HSE06 predicts that an I_S center (site 2 of 3) in wurtzite-stannite copper zinc silicon sulfide (substituted fraction x = 1/16) has a substitution energy E_sub of 2.89 eV.
PBEsol predicts that the (110) facet of tetragonal CuCo2Zr3 (space group P4/mmm) (4.5 Å thin film) has a work function φ of 3.73 eV.
HSE06 gives monoclinic KH3Cu2Se2O10 (space group C2/m) (remark: doubtful) a calculated maximum gap around the Fermi energy of 3.889 eV.
HSE06 predicts that an Al_Hg center in triclinic Ga2HgS2Se2 (space group P1) (substituted fraction x = 1/5) has a calculated maximum gap around the Fermi energy of 2.104 eV and a calculated HOMO-LUMO energy gap ΔEHL of 0.000 eV.
r2SCAN+SOC predicts that rhombohedral Zn2Au2Pd (space group R-3m) has a density of states N(E) averaged over approximately EF ± 0.2 eV of 0.210 states/eV per atom.
LDA gives the (110) facet of tetragonal AgZr4 (space group I4/m) (10.0 Å thin film) a calculated band gap Eg of 0.00 eV.
r²SCAN predicts that As substituting for Si in Y2PtSi3 (space group P6/mmm) (1 in 12) has a cell length a of 8.106 Å, a c lattice constant of 4.129 Å, a doped-site bond distance d_avg, averaged over the 3 nearest neighbours of 2.410 Å and a per-atom volume change ΔV/V0 of 0.519 %.
r²SCAN predicts that cubic MnCs2Br6 (space group Fm-3m) has a CBM effective mass of 0.71 m_0.